Calculations on Cu3AsO2Se2 (space group C2) with MACE-MPA-0 (machine-learned potential) (remark: doubtful: the cell is unstable against strain in DFT) yield an arithmetic mean of the Voigt and Reuss shear moduli of 13.00 GPa, a Young's modulus (Voigt–Reuss–Hill average) of 36.22 GPa, a Poisson's ratio ν_H in the Hill approximation of 0.393, a polycrystalline P-wave velocity of 3.607 km/s, a transverse sound velocity v_t of the polycrystalline aggregate of 1.515 km/s and a θ_D from elastic constants of 199.6 K.
Calculations on tetragonal Ru2CoAl3 (space group P4/mmm) with MS0 yield an E_f of -0.73 eV/atom.